First-principles data

NiAs-type platinum monobismuthide in P63/mmc, no. 194, neutral Bi_i center, 32-atom cell, Pt-rich
functional: DFT (PBEsol)
remark: doubtful: it includes the strain energy of another functional's geometry
formation energy: 4.08 eV

aluminum carbide in C2/m, no. 12, Pb_Al center (site 1 of 2), under +1.2% of biaxial strain in the (11-20) plane, 1 in 16
functional: DFT (r2SCAN)
remark: doubtful: it includes the strain energy of another functional's geometry
substitutional energy: 5.84 eV